First-principles data

formula & space group & case & method & result \\
\hline
Cs2K2Mg4SbAs3 & I4mm & +1.5% biaxial strain in the (001) plane & hybrid DFT (HSE06) & calculated band gap 1.60 eV \\
tetragonal LaInO & P4/nmm, no. 129 & - & PBEsol+U & volume 23.0 Å³/atom \\